Calculated properties

SiO2(101) (α-cristobalite, 4.9 single silanols/nm²), gain peak (mostly the O-H stretch of OH bonded to Si) in the infrared difference spectrum (after less before, reacting groups only, field normal to the surface, 20 cm-1 line width) of the step In-O-H* + HfCl4 → In-O-HfCl3* + HCl (earlier: InMe3 binds at O-H and loses Me as CH4, then H2O replaces the grafted group's Me with OH, releasing CH4 (twice)), cell area 1.6 nm²; r2SCAN+rVV10 (remark: not checked against measurements; the product may have lower forms); IR intensity gain per cell, expressed as a single line of equal peak height: 20 km/mol
(2×1)-reconstructed Si(100) surface with each dimer atom capped by a single H, gain peak (mostly the antisymmetric C-H stretch of CH3 bonded to C; the higher in wavenumber of 2 such) in the infrared difference spectrum (after less before, reacting groups only, field normal to the surface, 20 cm-1 line width) of the step Si-H* + Hf(MeCp)2Me(OMe) → Si-Hf(MeCp)2(OMe)* + CH4, cell area 1.2 nm²; r2SCAN+rVV10 (remark: not checked against measurements; the product may have lower forms); IR intensity gain per cell, expressed as a single line of equal peak height: 3.7 km/mol